Simulation summary

HSE06 hybrid DFT gives Hf3TiPd2 (space group P4mm) (-1.6% biaxial strain in the (001) plane) a calculated band gap of 0.00 eV.
HSE06 hybrid DFT gives Ba2GeTe4 (space group P21/m, #11) a calculated band gap of 1.21 eV.
HSE06 hybrid DFT gives Au2SnGeTe4 (space group Fmm2, #42) a calculated band gap of 0.00 eV.
HISS predicts that TiCu2Al (space group Fm-3m, #225) (-1.6% biaxial strain in the (001) plane) has a calculated band gap of 0.00 eV.
MS2 gives InAlAsSb (space group Pmm2, #25) a calculated band gap of 0.51 eV.
HSE06+D3(BJ) gives Mg2SeBr2 (space group P-3m1, #164) a calculated band gap of 3.97 eV.
HSEsol predicts that Ge2SSe2Te (space group P3m1, #156) (on the lattice of Pt2SSe2Te) has a calculated band gap of 0.00 eV.
DFT-LDA gives Li3PSe4 (space group P-43m, #215) a calculated band gap of 1.81 eV.
r2SCAN meta-GGA gives Sn9Si (space group I-4) a calculated band gap of 0.00 eV.
DFT (PBEsol) predicts that SrZrO2Te (space group P4mm, #99) has a calculated band gap of 1.19 eV.
DSH predicts that SrBaTi2N4 (space group P4mm) has a calculated band gap of 2.05 eV.
BEEF-vdW gives SbNO (space group Cc) (+1% biaxial strain in the (001) plane, other dimensions held) a calculated band gap of 1.16 eV.